DFT results

r2SCAN+U run on MgNiO(BO3) (Pnma, no. 62) finished: magnetic moment = 0.0 μB/atom
r2SCAN+U run on Ni3ZrO5 (P3) finished: density = 6.10 g/cm³, energy above competing phases = 78 meV/atom
r2SCAN+rVV10 run on nickel scandium aluminum sulfide (NiScAlS4) (Imma, no. 74) finished: formation energy = -1.4 eV/atom
r2SCAN run on FeSi-type CoGe finished: mass that the first step takes up as S = 32.5 %
r2SCAN run on Lu2Zn2O5 (I41/a) finished: density = 8.05 g/cm³, cohesive energy = 5.67 eV/atom
r2SCAN run on copper beryllium gallium sulfide (CuBe2GaS4) (I-4, no. 82) finished: formation energy = -1.0 eV/atom
r2SCAN run on Ba5C2F2 (Cm, no. 8) finished: volume = 35 Å³/atom
PBEsol run on MoTcP2 (P-6m2) finished: bulk modulus = 243 GPa
r2SCAN+rVV10 run on GaTiSbO6 (P-31c, no. 163) finished: volume = 10 Å³/atom
DD-r2SCANH with spin-orbit coupling run on BiHg3SeS3Br (P63mc) finished: excess of the least direct gap over the band gap by DD-r2SCANH = 0.16 eV
r2SCAN run on lanthanum oxide (La4O5) (P-3m1, no. 164) finished: largest atomic moment = 0.29 μB, magnetisation = 0.02 T, size of the spin polarisation at Fermi level = 0.00 %
AFQMC on cohesion (with the RPA's size correction) run on barium magnesium oxide (BaMgO2) (P3_121, no. 152) finished: cohesive energy by AFQMC = 5.08 eV per atom, share of the cohesive energy that comes from correlation = 35 %
r2SCAN run on W2Ni3B (P63/mmc) finished: density = 13.74 g/cm³, energy above competing phases = 210 meV/atom, cohesive energy = 6.03 eV/atom, states at Fermi level = 0.83 per eV per atom
r2SCAN+rVV10 run on bismuth gallium oxide (BiGaO3) (Cmc2_1, no. 36) finished: magnetic moment = 0.0 μB/atom
r2SCAN run on strontium calcium ruthenium hydride (SrCaRuH6) (F-43m, no. 216) finished: bulk modulus = 56 GPa
r2SCAN+rVV10 run on Tl-Ga-Sn compound TlGaSn7 (P-43m, no. 215) finished: theoretical band gap = 0.0 eV